rock-salt InN in Fm-3m / GGA-PBEsol / isotropic shear modulus μ (Hill approximation): 104.6 GPa / Young's modulus E in the Hill approximation: 262.7 GPa / second-order elastic constant C11: 285.9 GPa / second-order elastic constant C12: 125.6 GPa / second-order elastic constant C44: 125.0 GPa / Voigt-Reuss-Hill Poisson ratio ν_VRH: 0.256
ZrSiC2 in P3m1, no. 156, ordered, space group P3m1, 25% unlike pairs / GGA-PBEsol / formation energy per atom: -0.05 eV/atom
InGaO3 in R-3, no. 148 / GGA-PBE / a: 5.298 Å / c: 14.30 Å / theoretical density: 6.666 g cm⁻³ / average nearest-neighbour interatomic distance: 2.010 Å / shortest center-to-vertex distance in the O coordination polyhedron: 1.980 Å / distance from oxygen to the furthest atom in its first coordination sphere: 2.306 Å
pre-perovskite PbTiO3 in I4/m / GGA-PBEsol / electron effective mass: 1.03 m_e
As2Se3 in C2/m, no. 12, -1% [001] uniaxial strain / DFT-LDA (remark: doubtful: the k-points may have missed a band edge, or a crossing of bands) / hole effective mass (harmonic mean over directions): 0.194 m_e
ZrSnS4, isolated sheet / WC / electron affinity χ: 6.36 eV
Fe2PtNi in Pmmm / PET-OMat-S (machine-learned potential) / cell volume per atom: 12.7 Å³/atom
GaSc2N3 in P-3m1, no. 164 / GGA-PBE / computed minimum direct band gap: 2.000 eV
ordered Sn0.3Ge0.3Si0.4 in Imm2, no. 44 / GGA-PBE / cell volume per atom: 25.7 Å³/atom
B20 NiSi / DFT-LDA (remark: doubtful: the average over energy may be far from the value at the Fermi level itself, and can even change the other way) / density of electronic states g(E) within roughly 0.2 eV on either side of the Fermi level: 0.340 states/eV per atom
ordered PtNiGe0.5Si0.5 in Cm, no. 8 / GGA-PBEsol / cell volume per atom: 14.1 Å³/atom
jadeite (NaAlSi2O6) in C2/c, no. 15, (001) in-plane biaxial strain of +1.5%, no out-of-plane cell relaxation / PET-OMat-S+D3(BJ) (machine-learned potential) / strain energy: 4.375 meV atom⁻¹ / average of the two in-plane principal stresses (tension taken as positive): 4.374 GPa
YTaIBr7 in P1, no. 1 / optB88-vdW / electron effective mass: 1.48 m_e
Mn3Cu7Sb3 in P63/m, no. 176 / GGA-PBE / a: 10.29 Å / c: 4.271 Å
Co3PdNi3 in R3, no. 146 / GGA-PBE / density of electronic states g(E) within roughly 0.2 eV on either side of the Fermi level: 1.030 states/eV per atom / spin polarisation of the electronic states near the Fermi level: -71.12 % / largest atomic spin magnetic moment: 1.761 μ_B
Na6ZnSb2 in C2/m, no. 12 / GGA-PBEsol / cell volume per atom: 27.5 Å³/atom
ordered GeS0.25Se0.75 in Pm, no. 6, +1% [001] uniaxial strain / rev-vdW-DF2 (remark: doubtful) / hole effective mass (harmonic mean over directions): 0.554 m_e
Sr2MnCoO6 in Fm-3m, -0.8% uniaxial strain along [110] / GGA-PBE / theoretical density: 5.641 g cm⁻³ / average nearest-neighbour interatomic distance: 2.073 Å / shortest center-to-vertex distance in the O coordination polyhedron: 1.914 Å / distance from oxygen to the furthest atom in its first coordination sphere: 1.937 Å / mean transverse normal strain: 0.189 %
In4Sb3N in P-43m / r²SCAN (remark: without LO-TO splitting) / maximum zone-center phonon frequency (no LO-TO splitting): 395 cm⁻¹
TiO2 in P42/nmc, on the lattice of HfO2 / PBE+U / lowest q = 0 optical phonon frequency ν_opt (minus sign if imaginary): -83.19 cm⁻¹
In2V2O3S3 in C2, no. 5 / HSE / net magnetic moment μ: 0.40 μB per atom
LaScO3 in Pmm2, no. 25 / MACE-MPA-0 (machine-learned potential) / lowest q = 0 optical phonon frequency ν_opt (minus sign if imaginary): 107.2 cm⁻¹
LiNiAl2 in Fm-3m, no. 225, 8 GPa / GGA-PBE (remark: without LO-TO splitting) / maximum zone-center phonon frequency (no LO-TO splitting): 513 cm⁻¹
ordered PbHf0.5Ti0.5O3 in Amm2, no. 38 / revPBE (remark: doubtful: it includes the strain energy of another functional's geometry) / formation energy per atom: -2.23 eV/atom